Calculated properties

We ran DFT-PBEsol on W_Hf in ordered Hf0.25Zr0.75C [Pm-3m] (1 in 4) and found that its density of states within about 0.4 eV of the Fermi level is 0.202 states/eV per atom.

When Ca4Si6BC [R3] is calculated with WC, the density of states within about 0.4 eV of the Fermi level is 0.251 states/eV per atom.

When As_Si (next to 3 Co, 1 Ni and 6 Si) in CoNi2Si6 [P-3m1] (1 in 24) is calculated with DFT-PBE, the density of states within about 0.4 eV of the Fermi level is 0.228 states/eV per atom.

We ran DFT (LDA) on Va_Si^0 in fluorite-type CoSi2 [Fm-3m] (24-atom cell) and found that its density of states within about 0.4 eV of the Fermi level is 0.431 states/eV per atom.

When H_i^0 in HfZrCrN3 [P3m1] (24-atom cell) is calculated with DFT-PBE, the density of states within about 0.4 eV of the Fermi level is 0.307 states/eV per atom, the spin polarisation near the Fermi level is -13.76 %, the net spin moment of the cell is 7.819 μB and the largest spin moment on one atom is 2.101 μB.

When H_N in δ′-Ti2N [I41/amd] (1 in 10) is calculated with DFT-PBE, the density of states within about 0.4 eV of the Fermi level is 0.600 states/eV per atom.

We ran DFT-PBEsol on Na_Zr (site 3 of 3) in Hf3Zr2Sn [Pmm2] (1 in 8) and found that its density of states within about 0.4 eV of the Fermi level is 0.948 states/eV per atom.

When Al_Cu^0 in NiCuAl [P3m1] (27-atom cell) is calculated with DFT-PBE, the density of states within about 0.4 eV of the Fermi level is 0.590 states/eV per atom.